Simulation summary

WC predicts that K8Te3Se (Pm-3m) (remark: doubtful) has a hole effective mass m_h* harmonically averaged over directions of 2.445 m0.